Simulation summary

PdCu4 in I4/m (+2.25% uniaxial strain along [001]) was studied in MEAM (force field) (remark: without LO-TO splitting), where its highest-frequency Γ mode without LO–TO splitting equals 210 cm^-1.
InGaAl2N4 in R3m was studied in r2SCAN (remark: without LO-TO splitting), where its highest-frequency Γ mode without LO–TO splitting equals 791 cm^-1.
Within r2SCAN, C2Sc3 in R-3m (remark: without LO-TO splitting) is found to have a highest-frequency Γ mode without LO–TO splitting of 618 cm^-1.
PdPtRuTa in Pmmm was studied in r2SCAN (remark: doubtful: differences from other cells or methods may come from unequal k-meshes, smearings or other settings; without LO-TO splitting), where its highest-frequency Γ mode without LO–TO splitting equals 221 cm^-1.
Within HSE06, S7TeZr4 in R3m (remark: without LO-TO splitting) is found to have a highest-frequency Γ mode without LO–TO splitting of 327 cm^-1.
Mg2ScAg in F-43m was studied in PBEsol (remark: without LO-TO splitting), where its highest-frequency Γ mode without LO–TO splitting equals 275 cm^-1.
Al2Au2BaMg in P-3m1 was studied in HSE06 (remark: without LO-TO splitting), where its highest-frequency Γ mode without LO–TO splitting equals 292 cm^-1.
Within PBEsol, CuNb2Sb3 in P-4m2 (+1.5% strain along [001], no Poisson relaxation) (remark: without LO-TO splitting) is found to have a highest-frequency Γ mode without LO–TO splitting of 222 cm^-1.